Calculations on a GaSe homobilayer, both layers in the same orientation, stacked AbbA AbbA (under a vertical pressure of 4 GPa, sites lettered from the bottom, anions in capitals) with r²SCAN+rVV10 (remark: not checked against measurements) yield an energy (enthalpy) relative to AbbA BccB stacking of 255.27 meV per unit cell and an interlayer spacing between the facing atomic planes of 3.455 Å.